Calculated properties

compound	theory	remark	result
amorphous Zn0.6Al0.4O1.2 on GaN	DFT-r2SCAN	a learned potential made the glass	insulator density 4.020 g/cm³; electronic dielectric constant of the gate insulator 3.100
Co(0001) on top of Li3PO4(010) (lithiophosphate type)	r2SCAN+rVV10 with HSE06 band edges	-	Schottky barrier height for electrons 4.12 eV